According to DD-r²SCAN, the (H_i–Al_Zr) defect complex in hafnium zirconate [Pc, No. 7] (ordered alloy, lowest-energy configuration for each charge state) (remark: not checked against measurements) has a relaxation volume for q = -2, E_F at the VBM of 1.1 Å3, a trace of the relaxation volume tensor for q = -2, E_F at the CBM of -3.2 Å3, a strain derivative of the defect formation energy, dE_f/dε, for biaxial tension in the (001) plane, q = -2, E_F at the VBM of 56 meV/% and a first derivative of the defect formation energy with respect to tensile strain, [100] uniaxial stress, q = -2, Fermi level pinned at the top of the valence band of 18 meV/%.
According to GGA-PBEsol, C on O's site next to a vacancy of O in cubic Sc2O3 [Ia-3] (in the lowest form on its migration path) (remark: a rival form or path lies close; not checked against measurements) has a V_rel (q = 0) of -0.8 Å3.
At the DD-r²SCAN level, Os_Ga in β-gallium sesquioxide (lowest-energy configuration for each charge state) (remark: not checked against measurements) shows a V_rel (q = 0) of 4.7 Å3.
At the HSE level, Y_C in cubic diamond (carbon) (lowest-energy configuration for each charge state) (remark: the spin is unsure) shows a relaxation volume for q = +1, E_F at the VBM of 16.6 Å3, a trace of the relaxation volume tensor for q = +1, E_F at the CBM of 17.5 Å3, a lowest (most negative or least positive) strain derivative of the formation energy among defect orientations, (001) biaxial tension, charge state +1, Fermi level at the valence band maximum of -868 meV/%, a biaxial strain coefficient of the defect formation energy ((001) plane, tensile positive), highest value over all orientations, charge state +1, Fermi energy at the valence-band edge of -853 meV/%, a strain derivative of the defect formation energy for uniaxial stress along [110] (tensile strain positive), charge state +1, E_F at the VBM, minimum over defect orientations of -579 meV/% and a maximum strain derivative of the defect formation energy over orientations, uniaxial tension along [110], charge state +1, Fermi level at the VBM of -280 meV/%.
According to DD-r²SCAN, the (H_i–P_Si) defect complex in β-carborundum (lowest-energy configuration for each charge state) (remark: not checked against measurements) has a V_rel (q = 0) of -0.3 Å3, a biaxial strain coefficient of the formation energy, (001) plane, tensile strain positive, charge state q = 0 of 7 meV/% and a ∂E_form/∂ε for [110] uniaxial loading with free lateral relaxation, tensile strain positive, charge 0 of 3 meV/%.
According to HSE, Cr on Si's site in diamond cubic Si [Fd-3m] (in its lowest form at each charge) has a relaxation volume for q = -1, E_F at the VBM of 4.4 Å3, a trace of the relaxation volume tensor for q = -1, E_F at the CBM of 7.3 Å3, a lowest (most negative or least positive) strain derivative of the formation energy among defect orientations, (001) biaxial tension, charge state -1, Fermi level at the valence band maximum of -79 meV/%, a biaxial strain coefficient of the defect formation energy ((001) plane, tensile positive), highest value over all orientations, charge state -1, Fermi energy at the valence-band edge of -12 meV/%, a strain derivative of the defect formation energy for uniaxial stress along [110] (tensile strain positive), charge state -1, E_F at the VBM, minimum over defect orientations of -88 meV/% and a maximum strain derivative of the defect formation energy over orientations, uniaxial tension along [110], charge state -1, Fermi level at the VBM of 14 meV/%.
At the r²SCAN level, O_i in tantalum disilicide [P6_222, No. 180] shows a relaxation volume V_rel calculated with a supercell of 243 lattice sites of 8.2 Å3, a shortest defect–Si distance of 1.68 Å and a Q_Bader(O), defect atom of -1.76 e.
According to HSE, the (H_i–C_O) defect complex in baddeleyite (zirconium(IV) oxide) (lowest-energy configuration for each charge state) (remark: not checked against measurements) has a relaxation volume for q = +3, E_F at the VBM of 9.5 Å3, a trace of the relaxation volume tensor for q = +3, E_F at the CBM of 7.7 Å3, a strain derivative of the defect formation energy, dE_f/dε, for biaxial tension in the (001) plane, q = +3, E_F at the VBM of 34 meV/% and a first derivative of the defect formation energy with respect to tensile strain, [100] uniaxial stress, q = +3, Fermi level pinned at the top of the valence band of -50 meV/%.